| formula | space group | theory | result | experimental value |
|---|---|---|---|---|
| SmAcBe2O5 | C2 | DFT-r2SCAN | ρ 7.66 g/cm3; decomposition energy ΔEd (compound minus competing phases) 26 meV atom⁻¹ | - |
| MgTi2N3 | P-3m1 | DFT-r2SCAN | ρ 4.65 g/cm3; decomposition energy ΔEd (compound minus competing phases) 1 meV atom⁻¹; crystal binding energy relative to isolated atoms 5.94 eV atom⁻¹; DOS at EF 0.24 per eV per atom | - |
| zinc-blende ZnS | F-43m | DFT-r2SCAN | ρ 4.13 g/cm3; decomposition energy ΔEd (compound minus competing phases) -599 meV atom⁻¹; crystal binding energy relative to isolated atoms 3.19 eV atom⁻¹ | density = 4.09 g/cm³ (α, cubic, 293 K), cohesive energy = 609 kJ/mol (zinc blende) |
| ZnBeTe2 | P-4m2 | r²SCAN+rVV10 | ρ 5.41 g/cm3; decomposition energy ΔEd (compound minus competing phases) 18 meV atom⁻¹; crystal binding energy relative to isolated atoms 3.11 eV atom⁻¹ | - |
| (PH4)Cl·3HF | P1 | r²SCAN+rVV10 | ρ 1.70 g/cm3; decomposition energy ΔEd (compound minus competing phases) 26 meV atom⁻¹; crystal binding energy relative to isolated atoms 2.96 eV atom⁻¹ | - |
| Gd2CuTiO6 | P2_1/m | r²SCAN+U | ρ 7.47 g/cm3; decomposition energy ΔEd (compound minus competing phases) 30 meV atom⁻¹ | - |
| calcium-ferrite-type CaGa2O4 | - | DFT-r2SCAN | ρ 5.63 g/cm3; decomposition energy ΔEd (compound minus competing phases) 8 meV atom⁻¹; crystal binding energy relative to isolated atoms 5.18 eV atom⁻¹ | - |
| NaCu7Ti2Se8 | P-4m2 | DFT-r2SCAN | ρ 5.27 g/cm3; decomposition energy ΔEd (compound minus competing phases) 5 meV atom⁻¹; crystal binding energy relative to isolated atoms 3.90 eV atom⁻¹ | - |
| KTlSe | R3m | r²SCAN+rVV10 | ρ 5.28 g/cm3; decomposition energy ΔEd (compound minus competing phases) 31 meV atom⁻¹; crystal binding energy relative to isolated atoms 2.84 eV atom⁻¹ | - |
| LiAsSe2 | Pm | r²SCAN+rVV10 | ρ 4.63 g/cm3; crystal binding energy relative to isolated atoms 3.16 eV atom⁻¹ | - |
| RbBaP | Pbcn | r²SCAN+rVV10 | ρ 4.01 g/cm3; decomposition energy ΔEd (compound minus competing phases) 23 meV atom⁻¹; crystal binding energy relative to isolated atoms 3.08 eV atom⁻¹ | - |
| Sn2AsTe | R-3m | r²SCAN+rVV10 | ρ 6.74 g/cm3; decomposition energy ΔEd (compound minus competing phases) 36 meV atom⁻¹; crystal binding energy relative to isolated atoms 3.28 eV atom⁻¹; DOS at EF 0.54 per eV per atom | - |